DFT results

* TiRu3O8 (P2/m), neutral O vacancy (site 1 of 4), 48-atom cell: HSE06 density of states within about 0.4 eV of the Fermi level 0.229 states/eV per atom